Simulation summary

Calculations on Au at a substitutional site paired with Se at a substitutional site (Au$_\text{Si}$–Se$_\text{Si}$) in silicon (charge +1, spin 1, about C3v symmetry, nucleus: Si with 4 Si at 2.35 to 2.36 Å, 5.84 Å from the atom with the most spin, mean of 3 alike) with r²SCAN on HSE06 geometries (remark: the ground state is unsure; the isotropic part lacks core polarization) yield a Si-29 contact hyperfine constant of -6.87 MHz and an anisotropic part b of the silicon-29 hyperfine interaction (where A∥ = a + 2b) of -1.49 MHz.
With r²SCAN+rVV10 on rev-vdW-DF2 geometries, we obtain for an ordered monolayer of the thiol C6H6S (R-SH → RS* + ½ H2, R = phenyl) on adsorbate-free Re(0001) surface (molecules packed at 5.08 per nm², 2 to a cell) (remark: this kind of calculation missed its lab check; such changes were mostly too negative) a work function shift ΔΦ on coating of -2.13 eV.
Calculations on a single Hf adatom at a close-packed step of Mo(110) with transition-state theory on PBEsol with r²SCAN+rVV10's prefactor (remark: the same calculation in r2SCAN+rVV10 missed its lab check on barriers) yield a rate constant k(25 °C) per path for hops along the step's lower edge of 3200 s⁻¹, a rate constant k(100 °C) per path for hops along the step's lower edge of 180000 s⁻¹, a rate constant k(250 °C) per path for hops along the step's lower edge of 1.9e+07 s⁻¹ and a rate constant k(400 °C) per path for hops along the step's lower edge of 2.4e+08 s⁻¹.
Calculations on the reaction BH3(g) + Cl* → BH2* + HCl(g) (exchange with a surface group; the two bonds swap partners) at a surface Ge atom on Cl-covered Ge(111) (1.25 nm² cell) with HSE06-D3(BJ)//r²SCAN+rVV10 with a ωB97M-V cluster correction (remark: not checked against measurements) yield a barrier height referenced to the adsorbed state of 2.31 eV, a transition-state energy relative to the separated reactants of 2.09 eV, a reverse reaction barrier relative to the adsorbed product state of 1.80 eV and an energetic span δE, max(E$_{j}$ − E$_{i}$) with state j after state i, desorption included of 2.31 eV.
With DFT (PBEsol), we obtain for In4/Rh(111) (most stable structure located, not reacted with the substrate) (remark: the same calculation in r2SCAN+rVV10 missed its lab check) an energy gain per atom on clustering of isolated adatoms (positive if clustering is favourable) of 0.09 eV, an E$_{detach}$ (one atom to an isolated adatom) of 0.14 eV, a mean adsorption energy per atom relative to free atoms (positive = exothermic) of 3.79 eV and an energy cost of dividing into two surface-bound clusters with 2 and 2 atoms of 0.23 eV.
With DFT (PBEsol), we obtain for a single Bi adatom on hydroxylated monoclinic HfO2(-111), with 2.3 terminal OH and 2.3 bridging OH per nm² (without surface reaction) (remark: the same calculation in r2SCAN+rVV10 missed its lab check) an adsorption energy relative to the isolated gas-phase atom (positive = exothermic) of 0.73 eV.
Calculations on substitutional B on the Al site paired with a N monovacancy (B$_\text{Al}$–V$_\text{N}$) in aluminum nitride (spin-polarized, total moment 0 μB at charge state +3 and 1 μB at charge state +2) with HISS yield a mass-weighted atomic displacement between the relaxed +3 and +2 charge states of 2.94 amu^½ Å and a maximum ionic displacement between the +3 and +2 charge states of 0.36 Å.
With HSE06 on r²SCAN+rVV10 geometries, we obtain for Hf$_{0.75}$Zr$_{0.25}$O$_{2}$:Sr (Pca2₁, 3.12% cation-site substitution, 1.56% of O sites vacant for charge balance) (zero external stress, single Hf$_{23}$Zr$_{8}$SrO$_{63}$ SQS cell, concerted ferroelectric switching by O migration across the cation layers via Pbcm) a calculated bandgap energy (at the transition state) of 5.0 eV.
With r²SCAN-D4//ωB97X-D3(BJ), we obtain for the gas-phase dissociative electron attachment e⁻ + Cr(CO)4(CNMe) → Cr(CO)4⁻ + CNMe (CNMe: methyl isocyanide) (remark: not checked against measurements) a 0 K thermochemical threshold energy of 0.01 eV.
With DFT (r2SCAN), we obtain for trinickel silicide [Pm$\bar{3}$m, no. 221] (ordered fcc (L1_2), tensile axis ∥ [110], σ$_{ij}$ = 0 except for the axial component) a strain energy at 1% tensile strain of 1.1 meV per atom and a strain energy at 2.5% tensile strain of 6.0 meV per atom.
With DFT (PBEsol), we obtain for HfO$_{2}$:Gd (Pca2₁, 6.25% cation-site substitution, 1.56% of O sites vacant for charge balance) (epitaxial constraint: polar phase (111), biaxial strain 0%, orientation of lowest energy for this phase, 1 SQS, Hf$_{30}$Gd$_{2}$O$_{63}$) (remark: not checked against measurements) a shortest cell edge in the pseudocubic setting of 5.038 Å, an intermediate pseudo-cubic cell parameter of 5.080 Å and a length of the longest pseudocubic cell edge of 5.242 Å.
Calculations on an In atom (bonded to 6 O; 3.53 Å from the defect) at an O vacancy (charge +2; the missing O was bonded to 3 In and 1 Ga; nearest metals In at 2.4 Å, In at 2.5 Å, In at 2.5 Å, Ga at 2.5 Å and Ga at 3.2 Å) in amorphous In-Ga-Zn oxide (In:Ga:Zn = 1:4:1) with LAK on r²SCAN geometries (remark: such values missed their lab check, which had only other elements; a learned potential made the glass; includes a lasting rearrangement of the glass; the sign means little, as η is near 1) yield a ¹¹⁵In quadrupolar coupling constant C_Q of 203 MHz.